Computed values

According to DFT-LDA, tetragonal SnIn₂S₂Te₂ (I4̄m2) has a density of states within about 0.2 eV of the Fermi energy of 0.269 states/eV per atom.

According to DFT-LDA, cubic RbAu (Pm3̄m) (in the CsAu lattice) has a bulk modulus B of 13 GPa.

At the DFT-LDA level, trigonal AlB₃N₃P (P3m1) shows a density of states within about 0.2 eV of the Fermi energy of 0.101 states/eV per atom.

At the GGA-PBE level, Ga3AlO6 (Cm) (at 5 GPa) shows a d_max from Ga to its first coordination shell of 2.072 Å and a volumetric strain of -2.864 %.

According to r²SCAN, trigonal ScGe₂SbTe₅ (P3m1) (biaxially strained by +1.5% in the (0001) plane, cell otherwise fixed) has a harmonic mean of the directional hole effective masses of 0.118 m_0.

At the DFT-LDA level, rhombohedral InTe (R3m) (in the InSe lattice) (remark: without LO-TO splitting) shows a highest optical phonon frequency at Γ of 246 cm⁻¹.

According to CHGNet 0.3.0 (machine-learned potential), tetragonal Bi₂O₂Te (I4/mmm) has a wavenumber of the lowest-lying optical phonon at the Brillouin zone centre (negative if imaginary) of 14.35 cm⁻¹.

According to SevenNet-l3i5 (machine-learned potential), rhombohedral CuInC₂O₆ (R3̄) has a volume of 10.7 A^3/atom.